Calculated properties

At the rVV10 level, PbMn2I6 (C2/m) shows an energy of formation of -0.79 eV per atom.
At the DFT-PBEsol level, a neutral Au-on-Si antisite in Au5SiSb (P4/mmm) (28-atom cell, from the pure elements) shows a defect formation energy of 0.80 eV.